Computed values

DFT-r2SCAN predicts that rhombohedral ordered Cd0.25Mg0.75O [R3m, #160] has a cell volume per atom of 12.9 Å^3/atom.
revTPSS gives rhombohedral CsNa2RhCl6 [R-3, #148] a calculated bandgap of 2.17 eV.